Calculated properties

Formula & Space group & Case & Functional & Remark & Result & experiment \\
\hline
PbHgS$_2$ & #166 & at 1 GPa & LDA & - & volume 21.8 Å3/atom & - \\
wurtzite ZnO & #186 & - & PW91 & - & computed minimum direct energy gap 0.747 eV & band gap = 3.35 eV (300 K) \\
BaPd$_2$P$_2$ & #139 & I4/mmm before relaxation & MACE-MPA-0 (machine-learned potential) & - & K$_0$ 98 GPa & - \\
ordered Hf$_{0.5}$Zr$_{0.5}$SnSe$_4$ & - & isolated sheet, uniaxially strained in-plane by -1.2%, normal to a shortest lattice vector & PBEsol & doubtful: the k-mesh, or the interpolation on it, may be too coarse & wavenumber of the lowest-lying optical phonon at the Brillouin zone centre (negative if imaginary) -62.53 1/cm & - \\